Task: estimate the r2SCAN meta-GGA result for the Ge_{As} defect in AsCu3Te4 [I-42m] (on 1 of 4 sublattice sites).
Answer: density of states within about 0.4 eV of the Fermi level 0.370 states/eV per atom

Q: What does HSE06 hybrid DFT give for Ti2NbWCo2 [I4/mmm]?
A: The density of states within about 0.4 eV of the Fermi level is 0.630 states/eV per atom.

Task: estimate the HSE06 hybrid DFT result for Cu substituting for Co (site 2 of 3) in Y2FeCo3Si4 [P-4m2] (1 in 12).
Answer: density of states within about 0.4 eV of the Fermi level 0.289 states/eV per atom

Q: What does HSE06 hybrid DFT give for the In_{Cu} defect in LTO CuLa2O4 (on 1 of 4 sublattice sites)?
A: The density of states within about 0.4 eV of the Fermi level is 0.060 states/eV per atom.

Task: estimate the mBEEF result for Mg3Ir2ZnSi2 [P3m1].
Answer: density of states within about 0.4 eV of the Fermi level 0.253 states/eV per atom

Task: estimate the r2SCAN meta-GGA result for Mo3W [Pm-3n].
Answer: density of states within about 0.4 eV of the Fermi level 0.551 states/eV per atom

Task: estimate the BLYP result for the Pt_{Pd} defect in Al9BaPd2 [P6/mmm] (on 1 of 4 sublattice sites).
Answer: density of states within about 0.4 eV of the Fermi level 0.364 states/eV per atom

Task: estimate the r2SCAN+SOC result for the Ir_{Ag} defect in Ag (on 1 of 27 sublattice sites) (remark: doubtful).
Answer: density of states within about 0.4 eV of the Fermi level 0.269 states/eV per atom

Task: estimate the optB88-vdW result for VW5Mo6 [Immm].
Answer: density of states within about 0.4 eV of the Fermi level 0.523 states/eV per atom

Task: estimate the GGA-PBEsol result for the neutral Bi_{Hf} defect in BiHfTi [Pnma] (cell size N_atoms = 24).
Answer: density of states within about 0.4 eV of the Fermi level 0.826 states/eV per atom

Q: What does GGA-PBEsol give for the Ag_{Cu} defect in AlCuIrRu [P4mm] (on 1 of 8 sublattice sites)?
A: The density of states within about 0.4 eV of the Fermi level is 0.714 states/eV per atom.

Task: estimate the GGA-PBEsol result for Sn substituting for Al (next to 6 Al, 3 Ta and 3 Ti) in Ti3Ta2Al2C3 [R3m] (1 in 8).
Answer: density of states within about 0.4 eV of the Fermi level 0.344 states/eV per atom